First-principles data

tetragonal Ru2Al3 [I4/mmm, tetragonal], vacancy-mediated molybdenum diffusion, substitutional on the Al site, paired with V_Al by RPBE on r2SCAN geometries (remark: the same calculation in r2SCAN missed its lab check) => activation energy of diffusion at a fixed vacancy concentration 0.74 eV
amorphous In-Ga oxide (In:Ga = 1:2), O atom (of a hydroxyl; neighbours Ga at 1.96 Å (which has 5 O), In at 2.23 Å (6 O); H at 0.971 Å; 0.97 Å from the defect) at interstitial H (charge +1; as a hydroxyl; nearest metals Ga at 2.5 Å, Ga at 2.7 Å, Ga at 2.7 Å, In at 2.7 Å and Ga at 3.3 Å) by r²SCAN (remark: such values missed their lab check; a learned potential made the glass; the sign means little, as η is near 1) => quadrupole coupling C_Q of ¹⁷O -6.91 MHz, field-gradient asymmetry η 0.96
a-SiO2 with 4.1 OH/nm², etch step (*O)2Si(OH)2 + HF(g) + NH3(g) → (*O)SiF(OH)2 + *OH + NH3(g) (HF breaking the Si-O back bond, with NH3 as the proton's relay), four-coordinate silicon site, initial bond distances to oxygen 1.60, 1.63, 1.64 and 1.64 Å, 1.45 nm² cell by RPBE//r2SCAN+rVV10 (remark: r2SCAN+rVV10 missed its lab check on barriers; a higher saddle may lie on the way; one patch of a glass that a learned potential made; one site of one small amorphous model; the saddle covers only a later part of the step; the surface is metastable, as it has a lower form) => activation barrier (from the adsorbed state) 0.94 eV, transition-state energy (relative to the separated reactants) -0.26 eV
Al(CH3) adlayer on the Al-terminated NiAl(100) surface, surface cell area 1.0 nm² by rev-vdW-DF2 (remark: not checked against measurements; at best metastable in rev-vdW-DF2; a forced packing, past saturation) => mean formation energy per adsorbate (11.0 per nm², against Al(s), CH4(g) and H2(g)) 0.49 eV